First-principles data

- monoclinic CoGe (C2/m): PBEsol volume per atom 12.8 Å³ per atom
- monoclinic HfZr<sub>3</sub>N<sub>4</sub> (C2/m), -1.2% uniaxial strain along [100]: PBEsol volume per atom 11.6 Å³ per atom
- orthorhombic ScTaPt<sub>2</sub>Ga<sub>2</sub> (Pmc2<sub>1</sub>): r2SCAN a-axis length 4.064 Å, unit cell dimension b 7.646 Å, lattice constant c 6.333 Å, crystal density 12.75 g/cm³, average nearest-neighbor distance ⟨d<sub>NN</sub>⟩ 2.591 Å
- CuCo2BiO4 (C2/m): PBEsol bulk modulus 162 GPa
- InGaAl2O6 (R3): WC E<sub>f</sub> -2.51 eV per atom
- GeBi<sub>2</sub>Te<sub>4</sub>, two-dimensional structure: MACE-MPA-0 (machine-learned potential) minimum optical phonon frequency ω<sub>min</sub> at the Γ point (imaginary modes negative) 27.55 1/cm
- monoclinic ZrHfO<sub>4</sub> (P2<sub>1</sub>/m): PBEsol E<sub>f</sub> -3.60 eV per atom
- VNiF (R3m), -1.5% biaxial strain in the (0001) plane: LDA DOS within ~0.2 eV of E<sub>F</sub> 0.952 states/eV per atom, mean Fermi speed 2.629 10⁵ m/s